the aqueous oxidation of the Ge-H bond of Ge(GeH3)3-H (a germanium cluster model) by H2O2 with NH3 (3 additional explicit water molecules, 1 M preassociated etchant, single-step oxidation) was studied in ωB97M-V/SMD//B3LYP-D4 (remark: this method missed its lab check; probably too high, as this functional overestimates saddles with a long O-O bond), where its electronic energy of the transition state relative to the separated reactants (Ge-O forms, H-O forms, Ge-H breaks, O-O breaks and H transfer) equals 90.3 kJ/mol.